Formula & Space group & Case & Method & Result \\
\hline
(111) Si surface & - & 6.3 Å layer with hydrogen surface passivation & r2SCAN & electron affinity 3.41 eV \\
TiSiN2O & P21 & - & AM05 & cell volume per atom 14.2 Å³ per atom \\